compound & symmetry & system & method & remark & result \\
\hline
an extra Ag atom in amorphous As2Se3 & - & mean over cells' lowest sites & PBEsol on r2SCAN geometries & not checked against measurements; a learned potential made the glass; the guest binds to a flaw of the glass in some cells & transition level above valence band (+1/-1) 0.58 eV \\
gas-phase dissociative electron attachment e⁻ + W(CO)4(SMe2) → W(CO)4⁻ + Me2S & - & - & B2GP-PLYP-D3(BJ)//ωB97X-D3(BJ) & not checked against measurements & thermochemical threshold energy at 0 K -0.06 eV \\
Ru(acac)(CO)2 adsorbed on Ru/Si-terminated CsCl-type RuSi(110) & - & acac: acetylacetonate & r2SCAN+rVV10//rev-vdW-DF2 & the same calculation in rev-vdW-DF2 missed its lab check & formation energy (against Ru(s), CH4(g), H2O(g) and H2(g)) 8.15 eV \\
amorphous Ga-Zn mixed oxide with a molar Ga-to-Zn ratio of 2:1 & - & O atom (bonded to 2 Ga and 1 Zn at 1.87 to 1.90 Å), non-defective cell, melt-quench realization 2 & LAK on r2SCAN geometries & such values missed their lab check; a learned potential made the glass & quadrupole coupling C_Q of ¹⁷O 4.65 MHz \\
In adatom on Cu(111) & - & - & PBEsol & the same calculation in r2SCAN+rVV10 missed its lab check on metal adatoms & adsorption energy from the free atom (negative if bound) -2.911 eV \\
an N vacancy near the interface of Al2O3 on GaN(0001) & - & 3.5 Å into the GaN from interface 2, the N face, (000-1), of GaN against Al2O3, at a site bonded to 4 Ga & HSE06 & one site in one model; shallow levels aren't counted & stable charge with the Fermi level at the VBM of GaN 3 e; stable charge with the Fermi level at the CBM of GaN -1 e \\
gas-phase reaction SiH3(iPr) → SiH2 + C3H8 & - & - & ωB97M-V//PBE0-D3(BJ) & this method missed its lab check & activation enthalpy at 298 K (one step) 284.3 kJ/mol; Gibbs energy of activation at 298 K and 1 bar (one step) 283 kJ/mol; Gibbs energy of activation at 500 K and 1 bar (one step) 282 kJ/mol; Gibbs energy of activation at 700 K and 1 bar (one step) 282 kJ/mol \\
GaInO$_{4}$Zn & R3m & interstitial lithium atom (Li$_{i}$), dopant-favourable growth limit, μ_Li − μ_Li(elemental) = -1.93 eV & r2SCAN with HSE06 band edges + a hydrogenic model with r2SCAN's band mass & a lower state may be missing; not checked against measurements & formation energy with Fermi level at valence band top (charge 0) 1.27 eV \\
Zn impurity at the (11-21) symmetric tilt boundary with [1-100] tilt axis in hexagonal close-packed Ru & - & Γ = 1/0.84 atoms/nm² & PBEsol & the same calculation in r2SCAN missed its lab check & segregation energy from a substitutional site in bulk Ru (negative if bound) (most stable site) -0.62 eV \\
otherwise unpassivated GaAs(110) surface & - & reaction CH3* → CH3(g) (desorption of a radical) at a surface Ga atom, an adjacent As free of adsorbates, cell area 1.35 nm² & HSE06-D3(BJ)//r2SCAN+rVV10 & not checked against measurements & desorption energy 1.43 eV \\
surface reaction CCHCCHC_ads → CHCCHC_ads + C$_{ads}$ over Rh(111) & - & - & RPBE//rev-vdW-DF2 & not checked against measurements & reaction energy (each species adsorbed separately) 0.02 eV \\
H-covered Si0.75Ge0.25(001)-2×1, strained to the lattice of Si (−1.0%) & - & reaction PH3(g) + H* → PH2* + H2(g) (exchange with a surface group; the two bonds swap partners) at a surface Si atom, 2.36 nm² cell & r2SCAN+rVV10 & one random arrangement of the alloy & P-Si distance at the transition state (a bond that the reaction forms) 2.32 Å; H-H distance at the transition state (a bond that the reaction forms) 1.28 Å; P-H distance at the transition state (a bond that the reaction breaks) 1.53 Å; Si-H distance at the transition state (a bond that the reaction breaks) 1.80 Å; lower bound on the transition state's imaginary frequency 1366 cm-1 \\
wurtzite-phase Zn$_{0.67}$Mg$_{0.33}$O (0001) layer between two grounded N-terminated NbN (111) contacts & - & t$_{FE}$ = 8 cation layers, ordered alloy (minority-cation zigzag chains), B1-NbN strained to match the FE, single domain, abrupt electrode/FE interfaces & RPBE on r2SCAN+rVV10 geometries & not checked against measurements; an electrode reconstructed; a band edge is near the Fermi level in r2SCAN+rVV10, so carriers may spill into the film & out-of-plane electric field in the film (negative if it opposes the polarization) 0.9 MV/cm \\
Si$_{2}$Ti & Cmcm & vacant silicon site (Va$_{Si}$) & PBEsol & the same calculation in r2SCAN missed its lab check on diffusion in compounds & migration barrier (along a) 0.68 eV; activation energy of diffusion, formation plus migration (along a, stoichiometric crystal at 300 °C) 1.73 eV; migration barrier counted from the lowest metastable state on its path (along a) 0.51 eV; migration barrier (along b) 1.70 eV; activation energy of diffusion, formation plus migration (along b, stoichiometric crystal at 300 °C) 2.74 eV; migration barrier (along c) 0.28 eV \\
atomic O adsorbed on GaN(0001), with three F for every four top Ga atoms & - & θ = 0.95 nm⁻² & r2SCAN+rVV10 & the slab has an unscreened polarization field; a bond of the surface opens & net Bader charge on the adsorbate -0.84 e; vacuum level shift on adsorption -0.50 eV; magnitude of the adsorbate's Hirshfeld spin moment 0.00 μB \\
wurtzite AlN containing 16.7 at.% boron relative to total cations & - & (0001) film, +3% biaxial strain, Al$_{40}$B$_{8}$N$_{48}$ SQS cell, homogeneous polarization switching via the h-BN-like structure & PBEsol & - & spontaneous polarization (half the charge switched along c) 129.6 μC/cm² \\
gas-phase reaction Ge(NMe2)3(OH) → Ge(NMe2)2(OH) + NMe2 & - & - & ωB97M-V//PBE0-D3(BJ) & not checked against measurements & bond dissociation enthalpy at 298 K 306.4 kJ/mol; Gibbs energy of reaction at 298 K and 1 bar 247 kJ/mol; Gibbs energy of reaction at 500 K and 1 bar 205 kJ/mol; Gibbs energy of reaction at 700 K and 1 bar 164 kJ/mol \\
model native oxide of Mo: a-MoO$_{3}$, 4.1 OH nm⁻² & - & reaction [C4H9O3P]H* + HfCl4 → [C4H9O3P]HfCl3* + HCl at a full inhibitor layer of butylphosphonic acid (bound by BuPO3H2 + OH* → PC4H10O3* + H2O; 3.4 per nm²), in-plane cell area 1.46 nm² & HSE06-D3(BJ)//r2SCAN+rVV10 & not checked against measurements; from a constrained structure, not a true saddle; one patch of a glass that a learned potential made & transition-state energy (relative to the separated reactants) -0.99 eV \\
aqueous conversion of [Cu(C2H5O7P2)(OH)(H2O)2]²⁻ (square pyramidal, doublet, ligand bound by 2 phosphoryl O, protonated at alcohol O and phosphoryl O) to [Cu(C2H5O7P2)(OH)(H2O)2]²⁻ (square planar, doublet, ligand bound by 1 phosphoryl O, protonated at alcohol O and phosphoryl O) & - & ligand, in any protonation state: 1-hydroxyethane-1,1-diphosphonate & PBE0-D3(BJ)/SMD//B3LYP-D4 with no outer waters & not checked against measurements & standard Gibbs energy change at 25 °C 13.7 kJ/mol \\
substitutional Cl at a top-layer Si site of the Si-terminated Mo$_{3}$Si(110) surface & - & Cl moves off-site on relaxation & rev-vdW-DF2 & this method missed its lab check on pure metals & substitution energy (Cl taken from gaseous HCl minus ½ H2, Si returned to solid Si) 0.49 eV; segregation energy (from the like site 3.2 Å deep, negative if this site is favored) -4.51 eV \\
a free-standing (101) film of 8 cation layers cut from polar orthorhombic (Pca21) HfO2 & - & polar axis c, with 1 × (NH2⁻ added on the positive face and H⁺ added on the negative face) per 36 Å² cell & r2SCAN+rVV10 & not checked against measurements & surface energy (mean of both faces, relative to the crystal and free NH3 at 0 K) 1.7 J/m²; energy relative to the bulk monoclinic (P21/c) phase and free NH3 at 0 K 528.3 meV per cation; energy of the crystal that it was cut from relative to the bulk monoclinic (P21/c) phase 44.8 meV per cation; energy change from the bare film (per pair of charges put on the faces, taking up NH3, negative if favorable) -3.030 eV \\
w-MgS with a 180° domain wall on (10-10) & - & zigzag polarity-inversion boundary (IDB*), -3% strain along both axes perpendicular to the polar axis & HSE06 on r2SCAN+rVV10 geometries & not checked against measurements & wall energy 95.6 mJ/m²; barrier for the whole wall to move one step 259.6 mJ/m² \\
Si(100)-2×1:H, with a single H on every dimer atom & - & reaction Si-H* + MoO2Br2 → Si-Br* + MoHO2Br, in-plane cell area 1.18 nm² & HSE06-D3(BJ)//r2SCAN+rVV10 & not checked against measurements & reaction energy (from the separated reactants to the adsorbed products) -0.35 eV; reaction energy (from the separated reactants to the separated products) 0.38 eV; desorption energy of the gaseous product 0.73 eV \\
a-Al$_{2}$O$_{3}$ with an OH site density of 7.2 sites/nm² & - & reaction C3H9OSi* + H2 → C3H10OSi + H* at a full inhibitor layer of chlorotrimethylsilane (bound by SiMe3Cl + H* → SiC3H9* + HCl; 2.7 per nm²), at a gas pressure of 10 Pa, in a 1.11 nm² simulation cell & transition-state theory on optB88-vdW//r2SCAN+rVV10 & r2SCAN+rVV10 missed its lab check on layers' densities and losses; one patch of a glass that a learned potential made; other bonds change too; the slab has a lower form & log10 of the reverse rate constant in s⁻¹ (250 °C) 7.7; Arrhenius activation energy of desorption of the gaseous product (250 °C) 1.22 eV; log10 of the rate constant of desorption of the gaseous product in s⁻¹ (250 °C) 6.7 \\
amorphous In-Zn mixed oxide with a molar In-to-Zn ratio of 1:3 & - & O atom (bonded to 4 Zn; 3.49 Å from the defect) at an O vacancy holding one H (charge +1; as H on metal; the missing O was bonded to 4 Zn; nearest metals Zn at 1.7 Å, Zn at 2.0 Å, Zn at 2.4 Å, Zn at 2.6 Å and Zn at 3.4 Å) & r²SCAN & such values missed their lab check; a learned potential made the glass; includes a lasting rearrangement of the glass; the sign means little, as η is near 1 & quadrupole coupling C_Q of ¹⁷O -2.71 MHz; field-gradient asymmetry η 0.98 \\
Si$_{2}$V (10-13) & P6$_{2}$22 & outer planes as cut: V2/Si/Si2/V at depths of 0.0/0.3/0.6/0.9 Å & r2SCAN+rVV10//rev-vdW-DF2 & not checked against measurements & surface energy (at mid-range chemical potentials) 3.0 J/m² \\
Se vacancy near the interface of amorphous HfO2 on monolayer WSe2 & - & z = 1.6 Å into the ML WSe$_{2}$ from interface 2, site with 3 W nearest neighbours & HSE06+D3(BJ) & one site in one model; this method missed its lab check & transition level above valence band of amorphous HfO2 (-1/-2) 4.02 eV; transition level below conduction band of amorphous HfO2 (-1/-2) 1.54 eV \\
two-atom system of uncharged Rb and Y in free space & - & state: lowest found, energy reference: free atoms & scalar-relativistic MP2 & not checked against measurements & interaction energy (2.8 Å apart) 0.979 eV; interaction energy (3 Å apart) 0.699 eV; interaction energy (3.25 Å apart) 0.531 eV \\
the gas-phase dissociative electron attachment e⁻ + GeCl3(OEt) → GeCl3 + OEt⁻ & - & - & PBE0-D3(BJ)//ωB97X-D3(BJ) & not checked against measurements & thermochemical threshold energy at 0 K 1.94 eV \\
CH$_{2}$CC* + CH* formation from CH$_{2}$C(C)CH* on the (10-11) plane of ε-TaN with a terminating N layer & - & - & harmonic transition-state theory on RPBE//rev-vdW-DF2 & - & log10 of the forward rate constant in s⁻¹ (200 °C) -1.2; log10 of the forward rate constant in s⁻¹ (300 °C) 1.4; log10 of the forward rate constant in s⁻¹ (400 °C) 3.2; log10 of the backward rate constant in s⁻¹ (300 °C, per site at unit coverages) -13.3 \\
atomic Cl adsorbed on amorphous SiO2 with 2.1 OSiMe3 and 2.1 OH per nm² & - & coverage 0.69 per nm², reacted: on 1 Si, CH3 came loose from the slab, and in the surface 1 Si-C bond opened & RPBE-D3//r2SCAN+rVV10 & not checked against measurements; one small patch, and a learned potential made the glass; the surface is metastable, as it has a lower form; other products may be lower & reactive adsorption energy from the gas (negative if exothermic) -1.17 eV \\
polar orthorhombic (Pca21) ZrO2 with Ba on 3.12% of the cation sites and compensating vacancies on 1.56% of the O sites & - & (111) film at +3% biaxial strain, one quasi-random Zr31BaO63 cell, lowest unconstrained path found for polarization reversal in 32 formula units & r2SCAN+rVV10 & - & volume per cation site (at the transition state) 35.09 Å³; calculated band gap (at the transition state) 4.2 eV \\